According to r2SCAN+D3(BJ)-ATM, ordered Al0.75In0.25P0.75As0.25 [Pmm2, orthorhombic] has a calculated energy gap of 1.73 eV.